DFT results

Q: What does rev-vdW-DF2 give for titanium adatom on a single layer of GaSe in vacuum, with no substrate (remark: the same atoms are lower as another defect; not checked against measurements)?
A: The neutral formation energy referenced to hcp Ti is 1.95 eV.

Q: What does DFT-HSE06 give for nickel atom replacing molybdenum in a free-standing 2H-MoSe2 monolayer (remark: a hybrid suits the metal reservoir poorly; not checked against measurements)?
A: The formation energy of the uncharged defect relative to face-centred cubic nickel and body-centred cubic molybdenum is 4.01 eV.

Q: What does r²SCAN+rVV10 give for copper atom replacing tungsten in a free-standing 2H-WS2 monolayer (remark: a lower bound, as the guest's own compounds aren't counted; not checked against measurements)?
A: The formation energy of the neutral defect, W-rich, relative to face-centred cubic Cu is 5.71 eV and the formation energy of the neutral defect, S-rich, relative to face-centred cubic Cu is 3.16 eV.

Task: estimate the DFT-HSE06 result for substitutional V at the W site in freestanding monolayer 2H-WSe2 under 4% biaxial tensile strain (remark: a hybrid suits the metal reservoir poorly; not checked against measurements).
Answer: E_f(q=0), references bcc V and bcc W -0.45 eV

Task: estimate the DFT-HSE06 result for a vacancy of B beside an adatom of H in free-standing monolayer h-BN (remark: not checked against measurements).
Answer: neutral-defect formation energy versus H2(g) and α-B 7.63 eV

Q: What does rev-vdW-DF2 give for an adatom of H on free-standing monolayer MoS2 (2H) under 4% biaxial tension (remark: depends on the cell's size; not checked against measurements)?
A: The E^f[D^0] with H2(g) as the reservoir is 1.27 eV.

Q: What does DFT-HSE06 give for a single Al atom adsorbed on suspended single-layer black phosphorus (remark: not checked against measurements)?
A: The E_f(q = 0), μ_Al = μ(fcc Al) is 1.67 eV.

Q: What does rev-vdW-DF2 give for copper atom replacing molybdenum in a free-standing 2H-MoTe2 monolayer (remark: a lower bound, as the guest's own compounds aren't counted; not checked against measurements)?
A: The formation energy of the neutral defect, Mo-rich, relative to face-centred cubic Cu is 3.32 eV and the formation energy of the neutral defect, Te-rich, relative to face-centred cubic Cu is 2.79 eV.

Task: estimate the rev-vdW-DF2 result for P on S's site in free-standing monolayer SnS (puckered) (remark: a lower bound, as the guest's own compounds aren't counted; not checked against measurements).
Answer: neutral formation energy, Sn-rich, with P from black P 1.05 eV and neutral formation energy, S-rich, with P from black P 1.89 eV

Task: estimate the rev-vdW-DF2 result for Ni on Se's site in free-standing monolayer InSe (remark: the same atoms are lower as another defect; not checked against measurements).
Answer: formation energy when neutral (from fcc Ni and solid Se) 3.14 eV

Q: What does DFT-HSE06 give for Al atom adsorbed on the surface of a freestanding 1T-HfS2 monolayer (remark: depends on the cell's size; not checked against measurements)?
A: The E_f(q = 0), μ_Al = μ(fcc Al) is 1.38 eV.

Task: estimate the DFT-HSE06 result for a vacancy of Se beside a vacancy of Se across the layer in free-standing monolayer GeSe (puckered) (remark: the same atoms are lower as another defect; not checked against measurements).
Answer: formation energy for q = 0 with μ_Se = E(bulk Se) 3.44 eV, E_form of the neutral defect, Ge-rich 2.72 eV and E_form of the neutral defect, Se-rich 3.44 eV